HSE06 (partly with r²SCAN force constants) + T-matrix and Boltzmann transport run on wurtzite GaN (P63mc), vacancy on N's site, charge +3, no free-carrier scattering, 1e20 defects/cm³, averaged over directions (remark: the same calculation in r2SCAN missed its lab check on dopants that give free carriers; the defect's scattering is probably a little low; a lower structure may have been missed; this charge state may not be the stable one) finished: phonon thermal conductivity at 300 K with mean free paths limited to 20 nm by boundary scattering = 14.7 W/(m K), phonon thermal conductivity at 300 K with mean free paths limited to 100 nm by boundary scattering = 29.3 W/(m K), phonon thermal conductivity at 300 K with mean free paths limited to 1000 nm by boundary scattering = 51.9 W/(m K)
optB88-vdW//rev-vdW-DF2 run on splitting of Ti(C2H4)I3* into TiI3* and C2H4* on the Al3Ti(110) surface with aluminum as the outermost layer (remark: this method puts whole depositions too far uphill) finished: reaction energy relative to isolated adsorbed species, without coadsorbate interactions = 0.23 eV
rev-vdW-DF2 run on the reaction MoO2Br2* → MoO2Br* + Br* on Mo(110) precovered with 14.3 Zn per nm², 1.12 nm² cell (remark: this method missed its lab check on clean surfaces' barriers; the barrier may be far too high, as the path may not begin at the reactant's lowest pose; DFT didn't follow the whole path; it binds differently on the clean surface) finished: transition-state destabilization relative to the clean surface, both energies referenced to the gas (positive = less stable) = 4.35 eV
scalar-relativistic r²SCAN run on an isolated pair of neutral Mn and Lu atoms, lowest electronic state found, the interaction energy over the bare nuclei's repulsion (remark: not checked against measurements) finished: screening function at an interatomic distance of 1.3 Å = 0.00125, screening function at an interatomic distance of 1.4 Å = 0.000798, screening function at an interatomic distance of 1.5 Å = 0.000489, screening function at an interatomic distance of 1.6 Å = 0.000293, screening function at an interatomic distance of 1.8 Å = 9.53e-05, screening function at an interatomic distance of 2 Å = -6.5e-06
HSE06 on r²SCAN+rVV10 geometries run on freestanding (100)-oriented tetragonal Hf₀.₅Zr₀.₅O₂ (P42/nmc) thin film with a thickness of 8 cation layers, indexed on a 3.6 × 3.6 × 5.2 Å cell, Hf and Zr in alternate planes, with 3 × (O replaced by NH) on each face per 37 Å² cell (remark: not checked against measurements; it may have no barrier to the lower form; sensitive to the arrangement of H; only metastable; the k-mesh can miss a band edge) finished: electron affinity E_vac − EC (bulk EC, avg. of both faces) = 0.15 eV
B3LYP-D4/C-PCM with no outer waters run on aqueous [MoO₂(OH)(H₂O)₃]⁺ ion, distorted octahedral, singlet finished: highest ν_harm = 3816 cm-1
rev-vdW-DF2 run on (CH3)3CNH2 adsorbed on Al-terminated Al3Ta(110) finished: change in zero-point energy upon adsorption = 0.06 eV, net atoms-in-molecules (AIM) charge of the adsorbate = -0.10 e, work function shift on adsorption at 1 adsorbate per 1.4 nm² = -0.81 eV, highest unscaled harmonic adsorbate frequency ω_max = 3329 cm-1
r²SCAN run on non-crystalline InGaZnO₄, O atom (bonded to 1 In, 2 Ga and 1 Zn; 3.09 Å from the defect) at an O vacancy (charge 0; the missing O was bonded to 2 Ga and 1 Zn; nearest metals Ga at 1.6 Å, Ga at 1.6 Å, Zn at 2.0 Å, Zn at 3.8 Å and In at 3.8 Å) (remark: not checked against measurements; a learned potential made the glass; with the core hole its sign may differ) finished: O 1s XPS binding energy shift (initial-state approximation) referenced to the mean of all O sites in the defect-free film = 0.43 eV, initial-state contribution to the O 1s binding energy shift, referenced to the same atom with no defect present = -0.09 eV
r²SCAN+rVV10 run on monolayer MoS2, with one top S in 16 missing, etch step NF3(g) → F (on 2 Mo) + NF2 (near the surface, with no covalent bond to it) (NF3 breaking its N-F bond), 1.40 nm² cell finished: outward dipole moment of the cell at the TS relative to the unreacted surface = 0.08 e Å
r²SCAN+rVV10 run on polar orthorhombic (Pca21) HfO2 with Ba on 3.12% of the cation sites and compensating vacancies on 1.56% of the O sites, stress-free, one quasi-random Hf31BaO63 cell, lowest unconstrained path found for polarization reversal in 32 formula units (remark: not checked against measurements) finished: energy barrier to polarisation reversal, ΔEb = 55.4 meV per formula unit
r²SCAN run on Cu (Fm3̄m), Mn at a substitutional site (Mn_Cu), 108-site supercell finished: Bader charge on Mn = 0.72 e, closest Mn-Cu contact = 2.56 angstrom, Mn off-site displacement = 0.00 angstrom, coordination number of Mn = 12, defect relaxation volume = 3.6 Å^3, hydrostatic component of the elastic dipole, Tr(P)/3 = 3.7 eV
LAK ΔSCF on r²SCAN geometries run on amorphous Ga-Zn-O with Ga:Zn = 5:1, O atom (of a hydroxyl; neighbours Ga at 1.96 Å (which has 5 O), Ga at 1.98 Å (5 O); H at 0.969 Å; 0.97 Å from the defect) at interstitial H (charge -1; as a hydroxyl; nearest metals Ga at 2.3 Å, Ga at 2.4 Å, Ga at 2.4 Å, Ga at 2.9 Å and Ga at 3.0 Å) (remark: a learned potential made the glass; metals trap two of the electrons, and in HSE06 such forms are almost never as stable as charge +1; without the cell's charged background, about 0.2 eV higher per unit of positive charge) finished: O 1s core-level binding energy shift relative to the O average in the defect-free film = 0.50 eV
ωB97X-D3(BJ) run on gaseous PhCF3, name: trifluoromethylbenzene finished: Hirshfeld charge per F atom = -0.09 e, lowest Hirshfeld charge on any C atom not bonded to H = -0.05 e, maximum Hirshfeld charge on a single C atom with no attached H = 0.24 e, charge on each CH unit by Hirshfeld partitioning = 0.02 e
CCSD(T)//ωB97X-D3(BJ) run on gas-phase ion-pair formation e⁻ + HfMeF3 → HfF3⁺ + CH3⁻ + e⁻ (remark: not checked against measurements) finished: thermodynamic energy threshold E_thr at 0 K = 11.39 eV
ωB97M-V//ωB97X-D3(BJ) run on GeH₂I₂ → GeHI₂ + H (gas phase) (remark: not checked against measurements) finished: dissociation energy at 0 K = 3.20 eV
r²SCAN run on Si (Fd3̄m), 30° Shockley partial dislocation with an Mo interstitial, Burgers vector 1/6⟨112⟩, line along ⟨110⟩, glide plane (111), core structure: glide set, with its core atoms paired along the line, one defect per 15.4 Å of line (remark: this method missed its lab check) finished: defect–dislocation binding energy at EF = EV + 0.14 eV, positive for attraction = 0.10 eV, defect–dislocation binding energy at EF = EV + 0.73 eV, positive for attraction = 0.09 eV
r²SCAN on r²SCAN+rVV10 geometries run on ordinary-density a-SiO₂ constructed with a bond-switching algorithm, reaction Si-O + NH3 → Si-NH2 + H-O of one molecule with one Si-O bond, at one 1.61 Å bond picked as typical, with the attacked Si bonded to 4 O, and the leaving O to 2 Si at an angle of 132° to the bond (remark: barely checked against measurements; the glass is a bond-switching model; probably about 0.2 eV too low, to judge by coupled cluster on molecules; the attacked bond doesn't fully break) finished: reaction barrier measured from the free molecule and the empty glass = 2.02 eV, activation barrier ΔE‡ referenced to the molecule's most stable precursor state at the bond = 2.05 eV
r²SCAN run on amorphous multicomponent oxide with In, Ga and Zn cations in a mole ratio of 1:4:1, O atom (bonded to 2 Ga and 1 Zn; 2.77 Å from the defect) at an O vacancy holding two H (charge 0; as two H on metals; the missing O was bonded to 1 In and 2 Ga; nearest metals Ga at 2.1 Å, Ga at 2.4 Å, In at 2.5 Å, Ga at 2.9 Å and Ga at 3.3 Å) (remark: such values missed their lab check; a learned potential made the glass; the sign means little, as η is near 1) finished: electric quadrupole coupling constant C_Q of the O-17 nucleus = 5.04 MHz, electric field gradient asymmetry parameter = 0.94
RPBE//rev-vdW-DF2 run on CNC(CH₂)NC adsorbed on Rh(111) already carrying 9.9 O adatoms per square nanometre, 1.01 nm² cell (remark: the same calculation in rev-vdW-DF2 missed its lab check on clean surfaces; the layer rearranges into a higher form than its reference, and a lower one may exist; the search may have missed a lower arrangement of the layer) finished: formation energy w.r.t. CH₄(g) + NH₃(g) + H₂(g) = 9.33 eV, weakening of adsorption relative to the clean surface (positive if weaker) = 1.79 eV
r²SCAN-D4//ωB97X-D3(BJ) run on the gas-phase dissociative electron attachment e⁻ + MgCl(NEt2) → MgCl⁻ + NEt2 (remark: not checked against measurements) finished: thermodynamic energy threshold E_thr at 0 K = 1.37 eV
r²SCAN+rVV10 run on substitutional S at the W site in a freestanding 2H-WS₂ monolayer under a compressive biaxial strain of 2% (remark: an unsure charge correction; such values missed their lab check) finished: trap level Et − Ev (-1/-2) = 2.55 eV, trap depth Ec − Et (-1/-2) = -0.44 eV, ε(-1/-2) vs. vacuum = -3.32 eV
PBEsol ΔSCF on r²SCAN+rVV10 geometries run on hydroxylated α-Al₂O₃(0001) surface with 15.3 bridging OH groups per nm², surface O atom (bonded to H and 2 Al, and to Al of the adsorbate; donating 2 H bonds to O; level with the adsorbate-free surface's top heavy atom) beside intact adsorbed AlMe, coverage 0.73 per nm² (remark: its lab check passed, but had no case like this; at best metastable, as a reacted form is lower; a bond of the surface opens) finished: oxygen 1s ionisation energy referred to the adsorbate-free surface's vacuum level after calibration against a single measured line = 535.70 eV, XPS chemical shift of O 1s from the substrate component = 1.36 eV
LDA run on Ba-site-substituted BaTiO₃ in the perovskite structure (7 Ca per 8 f.u.), one quasi-random cell, stress-free, space group Pm, pseudocubic axes a ≤ b ≤ c, single domain at 0 K and fixed strain (remark: the same calculation in r2SCAN+rVV10 missed its lab check; seems to include a switch that may be irreversible; the cell is polar, so this may be a frozen ferroelectric's response) finished: effective dielectric constant along the a axis over a ±1 MV/cm field range = 289, a-axis polarisation induced by a field of 1 MV/cm = 25.53 μC/cm², energy-storage density W at E = 1 MV/cm (E ∥ a) = 8.69 J/cm³
r²SCAN+rVV10 on rescaled rev-vdW-DF2 geometries run on As in place of one Co atom 4.1 Å below the Al/Co-terminated CoAl(110) surface (remark: the same calculation in rev-vdW-DF2 missed its lab check on pure metals; the slab may have a lower magnetic state) finished: E_sub (As from AsH₃(g) − 3/2 H₂(g), Co to FM bulk Co) = 2.66 eV